- NbCaF6 [R-3m, #166]: HSE06 hybrid DFT (remark: the magnetic order is undecided) net moment 0.12 μB/atom
- BiLaOS2 [P4/nmm, #129]: HSE06+D3 net moment 0.00 μB/atom